Simulation summary

compound & space group & theory & shear modulus [GPa] & E [GPa] & ν & crystallographic density D_x [g/cm3] & bulk modulus under hydrostatic loading [GPa] & universal anisotropy index A^U & measured \\
\hline
BaSrMn2O5 & P4/mmm & r2SCAN+U & 85.2 & 210 & 0.23 & 5.82 & 127 & 0.41 & - \\
FeB-type TiSi & #62 & r2SCAN & 106 & 259 & 0.22 & 4.28 & 154 & 0.33 & Young's modulus = 214.84 GPa, density = 4.32 g/cm³ (orthorhombic, theoretical density) \\
V-Co-Ga compound V₆CoGa & #200 & r2SCAN & 96.4 & 250 & 0.30 & 7.03 & 204 & 0.12 & - \\
Sc-Co-Cu compound Sc₂CoCu₂ & #139 & r2SCAN & 56.4 & 144 & 0.28 & 6.05 & 107 & 0.24 & - \\